First-principles data

When the reaction O-H* + MoO2Cl2 → O-MoO2Cl* + HCl (first ligand exchange) on amorphous InGaZnO4 with 6.9 OH per nm² (1.16 nm² cell) is calculated with r2SCAN+rVV10 (remark: one patch of a glass that a learned potential made), the new Mo-O bond length in the product is 1.83 Å.

We ran r2SCAN+rVV10 on the reaction MoO2Cl2 → MoO2Cl* + Cl* (dissociative adsorption) on bare monoclinic WO3(001) (1.08 nm² cell) and found that its new Mo-O bond length in the product is 1.84 Å and its new Cl-W bond length in the product is 2.41 Å.

We ran r2SCAN+rVV10 on the reaction O-H* + MoO2Cl2 → O-MoO2Cl* + HCl (first ligand exchange) on hydroxylated m-ZrO₂(1̄11) (4.5 bridging OH nm⁻²) (periodic surface cell, 1.33 nm²) and found that its new Mo-O bond length in the product is 1.78 Å.